Simulation summary

Crystal  Symmetry  System  Method  Remark  Result
rocksalt niobium(IV) carbide  -  +3.38% shear strain between [110] and [001]  HISS  -  energy relative to the unstrained cell 8.954 meV/atom; shear stress 7.239 GPa
Ca4MgCdP2As2  Cm, #8  -  HSE06  -  shortest distance from P to its first shell of neighbours 2.531 Å; longest distance from P to its first shell of neighbours 2.948 Å
MgZrCoIn  F-43m, #216  -  SevenNet-0 (machine-learned potential)  without LO-TO splitting  top optical phonon 278 cm⁻¹
Ti3Se2Te4  P-3m1, #164  on the lattice of Zr3Se2Te4  rVV10  -  bulk modulus 15 GPa
copper thiochromite  C2/m, #12  -  PBEsol  not the ground state  density 4.879 g/cm³; mean distance to the nearest neighbour 2.292 Å; lattice constant a 12.21 Å; lattice constant b 3.277 Å; lattice constant c 5.590 Å; β of the conventional cell 115.8 °
Li3ClI2  Imm2  -  HSE06  -  calculated band gap 5.21 eV
GaAs5Se6Te3  P3m1, #156  -  B3LYP  -  calculated smallest direct gap 1.240 eV
Rb2Pb2PAs  P3m1, #156  -  PBEsol  -  density 5.703 g/cm³; mean distance to the nearest neighbour 2.952 Å; lattice constant a 4.234 Å; lattice constant c 12.96 Å; mean distance from the Pb site to its 3 nearest neighbours 2.779 Å